Calculated properties

With r²SCAN, we obtain for ordered SnTe0.2S0.8 (space group Cc) a rigidity modulus of 13 GPa and a modulus of elasticity in tension of 32 GPa.

Calculations on Ba2GaPSe2 (space group Pnma) with r²SCAN yield a mean atomic volume of 29.3 Å³/atom.

With r²SCAN, we obtain for CuBe7B2 (space group P4mm) (spin-orbit: if heavy) a ρ_ph(300 K) along the best-conducting direction (r2SCAN, SOC-corrected where applicable) of 6.89 micro-ohm cm, a maximum-to-minimum directional resistivity ratio from r2SCAN with any spin-orbit coupling correction of 2.13, a r2SCAN Ziman electron-phonon resistivity at 77 K, SOC-corrected where applicable of 0.59 micro-ohm cm, a temperature coefficient of resistivity (TCR) due to electron-phonon scattering at 300 K of 0.473 % per K, a r2SCAN Drude scattering time τ of electrons at 300 K, including any SOC correction of 16.0 fs and a Drude plasma frequency from r2SCAN, SOC-corrected where applicable of 6.05 eV.

With linear response in r2SCAN, we obtain for ErGa3 (space group Pm-3m) a total EPC strength of 0.68.

Calculations on the Ra2TiO4(100) surface (space group P2_1/c) with r²SCAN yield a surface energy γ of 0.67 J m⁻².

With r2SCAN+rVV10 with independent particles and HSE06's gap, we obtain for Zn9Ga4Te11 (space group Pmm2) a spread of the absorption onset energy E_onset between polarisations of 0.80 eV, an ion-clamped dielectric constant within the independent-particle approximation (IPA) of 8.90, a maximum theoretical power conversion efficiency (PCE) of a solar absorber layer 500 nm thick of 21.3 % and an abs. coeff. (589 nm) of 4.14 per μm.

Calculations on MgTcRuB2 (space group Pmc2_1) with GGA-PBEsol yield a rigidity modulus of 118 GPa and a modulus of elasticity in tension of 305 GPa.

With r²SCAN, we obtain for Sc12Hf4N15 (space group Im-3m) a density of 6.66 g/cm³, a decomposition energy (negative if stable) of 12 meV per atom, a cohesive energy E_c of 6.81 eV per atom and a D(E_F) of 0.18 per eV per atom.

Calculations on TiVB2 (space group Amm2) (pair: Ti V) with PET-OMATPES, in a cluster expansion on structures that the potential relaxed and DFT didn't (remark: not scaled to DFT) yield a fractional antisite occupancy at 1000 K from a cluster expansion fitted to a machine-learning interatomic potential and scaled to DFT of 50 % and a DFT-scaled ordering energy (ML potential cluster expansion) of 6 meV per atom.

Calculations on K2InGaSn4 (space group P21) with r2SCAN+rVV10 yield a bulk modulus K of 37 GPa.

With r²SCAN, we obtain for the lanthanum stannate pyrochlore(111) surface (remark: may be polar) a surface energy γ of 1.50 J m⁻².

Calculations on Ca2ScIn2GaO8 (space group Cm) with HSE yield a magnetic moment per atom of 0.00 μ_B/atom.

With r²SCAN, we obtain for the Sr3Mg2CdZn3Sb6(11-20) surface (space group P3m1) a surface energy γ of 0.54 J m⁻².

Calculations on BiInSe2 (space group R-3m) with HSE06 with spin-orbit coupling yield a SOC-included electronic gap at the HSE06 level of 0.13 eV, an E_inv (HSE06, negative for inverted bands) of 0.64 eV and a topological bandgap E_g,topo (HSE06) of 0.00 eV.

With r²SCAN, we obtain for π-gadolinium borate (space group C2/c) a rigidity modulus of 95 GPa and a modulus of elasticity in tension of 241 GPa.

With r²SCAN, we obtain for GdAu3O6 (space group C2/c) (remark: the magnetic order is undecided) a magnetic moment per atom of 0.00 μ_B/atom.

With r²SCAN, we obtain for CsNi3ScHf2Te6 (space group P31m) a rigidity modulus of 12 GPa and a modulus of elasticity in tension of 32 GPa.

With r2SCAN+rVV10, we obtain for Al5SbTe2 (space group I-42m) a rigidity modulus of 25 GPa and a modulus of elasticity in tension of 64 GPa.

When LaMg (Pm-3m) is measured, the formation enthalpy is -24.3 kJ/mol (298 K). With r²SCAN, we obtain for B2 LaMg (space group Pm-3m) a heat of formation of -0.12 eV per atom.

Calculations on MgZr2H6 (space group R-3m) (spin-orbit: if heavy) with r²SCAN yield a r2SCAN square-wire resistivity ρ (w = 8 nm, T = 300 K, any SOC correction included) of 20.6 micro-ohm cm.

Calculations on BeGeTeO6 (space group P4_2nm) with r²SCAN yield a heat of formation of -1.62 eV per atom.

With r2SCAN+rVV10, we obtain for the (100) surface of KAl2GeAs (space group P21/c) (remark: may be polar) a surface energy γ of 0.90 J m⁻².

With r²SCAN, we obtain for the LiMg2InSb4(010) surface (space group Pc) a surface energy γ of 0.37 J m⁻².

With HSE, we obtain for Tl4BaS7 (space group Pmn21) a calculated electronic band gap of 1.61 eV.